crystal & space group & case & method & result \\
\hline
Al1 As1 & Fm$\bar{3}$m & at the lattice parameters of AlP & GGA-PBEsol & density of states within about 0.2 eV of the Fermi energy 0.324 states/eV per atom; Fermi-surface average of v$_F$ 7.872 10⁵ m/s \\
Ru2Ni2CuAl5 & P2/m & -1.2% uniaxial strain along [001] & rev-vdW-DF2 & density of states within about 0.2 eV of the Fermi energy 0.359 states/eV per atom \\